{"formula": "C6H22Br4N2Sn", "sg": "No. 2", "xc": "rVV10", "electron effective mass m* [m_0]": 0.97}
{"formula": "Al4 Ga1 N8 Sc3", "sg": "No. 8", "case": "-2% biaxial strain parallel to (010)", "xc": "MS-B86bl", "electron effective mass m* [m_0]": 0.33}
{"formula": "Cs3NbO4", "sg": "Imm2", "case": "-0.75% biaxial strain in the (001) plane", "xc": "HSE06 hybrid DFT", "electron effective mass m* [m_0]": 0.54}
{"formula": "ordered InBr0.8I0.2", "sg": "No. 12", "case": "[001]–[010] shear strain: +2.4%", "xc": "DFT (PBEsol)", "remark": "doubtful", "electron effective mass m* [m_0]": 0.22}
{"formula": "C6H4BBrO2", "sg": "No. 15", "case": "-2.25% biaxial (001) strain at constant perpendicular cell length", "xc": "r2SCAN+D3(BJ)", "electron effective mass m* [m_0]": 1.41}
{"formula": "S2 Zr1", "sg": "No. 186", "case": "+1% biaxial (0001) strain at constant perpendicular cell length", "xc": "rev-vdW-DF2", "electron effective mass m* [m_0]": 0.69}
{"formula": "Ge2 I6 Sr1", "sg": "No. 12", "case": "+2% biaxial strain parallel to (001)", "xc": "r2SCAN+rVV10", "electron effective mass m* [m_0]": 0.52}
{"formula": "C11H24Cl6Ga2Te2", "sg": "No. 2", "xc": "optB86b-vdW", "electron effective mass m* [m_0]": 2.17}
{"formula": "C4H10N4Se2", "sg": "No. 2", "case": "at p = 4 GPa", "xc": "vdW-DF2", "electron effective mass m* [m_0]": 2.26}
{"formula": "Ca1 In2 O6 Si1", "sg": "No. 9", "case": "-3.6% biaxial strain parallel to (001)", "xc": "r2SCAN meta-GGA", "electron effective mass m* [m_0]": 0.36}
{"formula": "C1 Se2", "sg": "No. 205", "case": "at p = 1.5 GPa", "xc": "GLLB-SC", "electron effective mass m* [m_0]": 1.76}
{"formula": "Al7 As4 Sb3", "sg": "No. 146", "case": "+2.4% strain along the [0001] axis, no transverse cell relaxation", "xc": "r2SCAN meta-GGA", "electron effective mass m* [m_0]": 0.33}
{"formula": "Ag1 F3 Li2", "sg": "No. 164", "xc": "DFT-LDA", "electron effective mass m* [m_0]": 1.05}
{"formula": "Sr2NiPtO6", "sg": "P-3m1", "case": "on the lattice of Ba2NiPtO6", "xc": "DFT (PBEsol)", "electron effective mass m* [m_0]": 1.39}
{"formula": "LiCdI3", "sg": "C2/m", "xc": "vdW-DF3-opt1", "electron effective mass m* [m_0]": 0.34}
{"formula": "Cd2 Pb5 Se2 Te5", "sg": "No. 160", "xc": "r2SCAN meta-GGA", "electron effective mass m* [m_0]": 0.16}
{"formula": "Al3 Lu2 P3 S3", "sg": "No. 25", "xc": "r2SCAN meta-GGA", "electron effective mass m* [m_0]": 0.42}
{"formula": "Hg2 Mg1 S6 Zn3", "sg": "No. 6", "xc": "DFT (PBEsol)", "electron effective mass m* [m_0]": 0.12}
{"formula": "C4 Cl4 S3", "sg": "No. 2", "case": "at p = 1 GPa", "xc": "rVV10", "electron effective mass m* [m_0]": 1.64}
{"formula": "KCN", "sg": "R3m", "case": "at 10 GPa", "xc": "TM", "electron effective mass m* [m_0]": 0.71}
{"formula": "As1 B1 In1 P1", "sg": "No. 31", "xc": "r2SCAN meta-GGA", "electron effective mass m* [m_0]": 0.35}
{"formula": "C16H11IS", "sg": "No. 1", "xc": "r2SCAN+D3(BJ)", "electron effective mass m* [m_0]": 3.15}
{"formula": "Br4 Ga1 Hg1", "sg": "No. 2", "xc": "HSE06+D3(BJ)", "electron effective mass m* [m_0]": 1.07}
{"formula": "Cd3 Mg1 Se3 Te1", "sg": "No. 38", "xc": "HSE06 hybrid DFT", "electron effective mass m* [m_0]": 0.14}
{"formula": "scheelite-type CaMoO4", "sg": "I41/a", "case": "+1.6% biaxial strain in the (100) plane", "xc": "BEEF-vdW", "electron effective mass m* [m_0]": 2.51}
{"formula": "Bi1 Cd1 P1 Sr2", "sg": "No. 36", "xc": "AM05", "remark": "doubtful: the gap is so narrow that the bands may be inverted", "electron effective mass m* [m_0]": 0.06}
{"formula": "As1 B4 N1 P2", "sg": "No. 25", "xc": "r2SCAN meta-GGA", "electron effective mass m* [m_0]": 0.32}
{"formula": "Hf3 Ni1 Pt2 Si3", "sg": "No. 44", "xc": "TASK", "electron effective mass m* [m_0]": 0.90}
{"formula": "H4 In4 K1 Rb3 Sb4", "sg": "No. 160", "xc": "DFT (PBEsol)", "electron effective mass m* [m_0]": 0.07}
{"formula": "C1 Cd1 F1 K1 O3", "sg": "No. 187", "case": "at p = 3 GPa", "xc": "r2SCAN meta-GGA", "electron effective mass m* [m_0]": 0.44}
{"formula": "Ag3 F7 Hf1", "sg": "No. 8", "case": "+2.4% strain along the [100] axis, no transverse cell relaxation", "xc": "DFT (PBEsol)", "electron effective mass m* [m_0]": 0.65}
{"formula": "Al3 Ga5 Se7 Te1", "sg": "No. 156", "case": "-2.25% biaxial (0001) strain at constant perpendicular cell length", "xc": "DFT-LDA", "remark": "doubtful: the gap is so narrow that the bands may be inverted", "electron effective mass m* [m_0]": 0.52}